DFT results

| Formula | Space group | Case | Functional | Remark | Principal ²⁷Al hyperfine value (smallest in size) [MHz] | Principal ²⁷Al hyperfine value (middle in size) [MHz] | Principal ²⁷Al hyperfine value (largest in size) [MHz] |
|---|---|---|---|---|---|---|---|
| alpha-alumina | R$\bar{3}$c | substitutional N on the O site next to an Al vacancy defect, charge -1, spin 1/2, about C1 symmetry, nucleus: Al with 6 O at 1.84 to 1.96 Å, 2.72 Å from the atom with the most spin | HSE06 hybrid DFT | the isotropic part lacks core polarization | 29.8 | 30.4 | 37.7 |
| AlN (aluminum nitride) | - | substitutional P on the N site, charge +3, spin 1/2, about C1 symmetry, nucleus: Al with 3 N at 1.83 to 1.86 Å and 1 P at 2.49 Å, 2.49 Å from the atom with the most spin | HSE06 hybrid DFT | a lower, rearranged state exists; the isotropic part lacks core polarization | -8.26 | -8.71 | 11.5 |